Simulation summary

| compound | space group | method | K0 [GPa] |
|---|---|---|---|
| Co₂FeMgC | C2/m | r2SCAN | 141 |
| Nb₂ScBa₃O₉ | P3̄m1 | r2SCAN | 166 |
| YCsTe₂ | R3̄m | r2SCAN+rVV10 | 31 |
| Zn₉Ag₂Zr | R3̄m | r2SCAN | 104 |